First-principles data

PET-MAD-S 1.6 (machine-learned potential) gives monoclinic Cd3HgSSe2Te in Cm, #8 a polycrystalline transverse sound velocity of 1.528 km/s and a Debye temperature (elastic) of 165.6 K.
GGA-PBEsol gives Ruddlesden-Popper strontium orthotitanate (+2.25% shear, axes [001] and [110]) an energy difference ΔE with respect to the unstrained lattice of 1.491 meV atom⁻¹ and a shear stress σs of 1.580 GPa.
optB88-vdW predicts that AgCuAl2Te4 in I-42m has an electron band mass of 0.08 mₑ.
B3PW91 predicts that monoclinic Cl2HgO2Sr2 in C2/m, #12 (biaxially strained by +1% in the (001) plane) has a computed band-gap energy of 5.24 eV.
N12 gives trigonal Ba2CaTe3 in P-3m1, #164 a formation energy of -1.56 eV per atom.
SG4 gives tetragonal Au2Ba5O8 in I4/mmm, #139 a volume per atom of 17.0 Å³ per atom.
PET-OMAD-S (machine-learned potential) predicts that cubic ordered Mg0.5Cd0.5Cu in Fm-3m, #225 has a compression modulus of 87 GPa.
r2SCAN meta-GGA predicts that monoclinic Ga2Li2SSe3 in C2, #5 has a mass per unit volume of 3.904 g/cm^3, a ⟨dNN⟩ of 2.374 Å, a lattice parameter a of 12.08 Å, a lattice parameter b of 5.831 Å, a length of lattice vector c of 5.766 Å and a β angle of the conventional unit cell of 117.8 °.